First-principles data

Compound & Symmetry & Functional & Theoretical band gap with SOC [eV] \\
\hline
Ni3RuPt12 & P4/mmm & r2SCAN meta-GGA & 0.00 \\
Hf2Pt9Sb & P4/mmm & r2SCAN meta-GGA & 0.00 \\
Sc2BiP & R-3m & HSE06 hybrid DFT & 0.00 \\
Ba4TiIr3O12 & R-3m & r2SCAN meta-GGA & 0.00 \\
Y6PtAu5 & Immm & r2SCAN meta-GGA & 0.00 \\
Sc8PTe4Se3 & R-3m & r2SCAN meta-GGA & 0.00 \\
Sr2YTe3 & C2/m & r2SCAN+rVV10 & 0.00 \\
CrPd12Au3 & P4/mmm & r2SCAN meta-GGA & 0.00 \\
Ru5Ir7 & Cm & r2SCAN meta-GGA & 0.00 \\
Hf3Co2Rh & Cmmm & r2SCAN meta-GGA & 0.00 \\
Tl4InSbCl12 & P4/mmm & HSE06 hybrid DFT & 2.33 \\
La2RuIr3Si4 & P-4m2 & r2SCAN meta-GGA & 0.00 \\
La3MgIr8 & R3m & r2SCAN meta-GGA & 0.00 \\
FrAu & Cmcm & HSE06 hybrid DFT & 0.00 \\
Ba2Rh4Sn3Sb & P-4m2 & r2SCAN meta-GGA & 0.00 \\
Y3Ag2Sn & Cmmm & r2SCAN meta-GGA & 0.00 \\
Pa2NiBi4 & P-4m2 & r2SCAN+rVV10 & 0.00 \\
Au3InAl & P21/m & r2SCAN meta-GGA & 0.00 \\
ZrAl2B28 & P1 & HSE06 hybrid DFT & 0.55 \\
InZrTe & I4/mmm & r2SCAN meta-GGA & 0.00 \\
HfZr3C2Te2 & P3m1 & r2SCAN meta-GGA & 0.00 \\
Ti4TaAl5 & P4/mmm & r2SCAN meta-GGA & 0.00 \\
Pd2CuSn4 & R-3m & r2SCAN meta-GGA & 0.00 \\
CaLa6Te8 & Fm-3m & HSE06 hybrid DFT & 0.00 \\